Simulation summary

ordered W0.5Mo0.5N (P-6m2, No. 187) by r²SCAN -> resistivity times mean free path, ρλ (in the basal plane) 6.080 10⁻¹⁶ Ω m², resistivity times mean free path, ρλ (along c) 4.886 10⁻¹⁶ Ω m²